Simulation summary

| Formula | Space group | Theory | Result |
|---|---|---|---|
| NaRh3Ga2 | P6/mmm | r2SCAN meta-GGA | heat of formation -0.3 eV atom⁻¹ |
| La2SnO2S2 | R-3m | the RPA on the rivals' mixture (on r2SCAN's orbitals) | energy above the mixture of competing phases (RPA) 54 meV/atom |
| Ba3Al6Si2O16 | C2 | DFT (PBEsol) | shear modulus μ 40 GPa; Young's modulus E 102 GPa |
| TiAg2C | I4/mmm | r2SCAN meta-GGA | calculated density 8.11 g/cm^3; formation energy with respect to competing phases 115 meV/atom; energy of cohesion 4.88 eV atom⁻¹; total DOS at the Fermi energy 0.24 per eV per atom |
| GaGe2As | R3m | Meep, on r2SCAN with the gap of HSE06 | wire-grid polarisation extinction ratio for 365 nm light 32.1 dB; pass-axis transmittance of the wire grid at 365 nm 62 % |
| PdGeTe | P2_13 | r2SCAN+rVV10 | shear modulus μ 44 GPa; Young's modulus E 116 GPa |
| half-Heusler ZrCoSb | - | r2SCAN meta-GGA | calculated density 8.09 g/cm^3; formation energy with respect to competing phases -222 meV/atom; energy of cohesion 5.09 eV atom⁻¹ |
| La3BiO3 | C2/c | r2SCAN meta-GGA | heat of formation -3.1 eV atom⁻¹ |